Simulation summary

Formula & System & Theory & Remark & Reaction energy with the products still adsorbed, referenced to the separated reactants [eV] \\
\hline
a-HfO$_{2}$ with a surface OH coverage of 6.7 per nm² & reaction Hf(NO3)4 → Hf(NO3)3* + NO3* at a full inhibitor layer of (dimethylamino)trimethylsilane (bound by SiMe3(NMe2) + H* → SiC3H9* + C2H7N; 2.5 per nm²), supercell area of 1.19 nm² & HSE06-D3(BJ)//r2SCAN+rVV10 & not checked against measurements; one patch of a glass that a learned potential made & -0.80 \\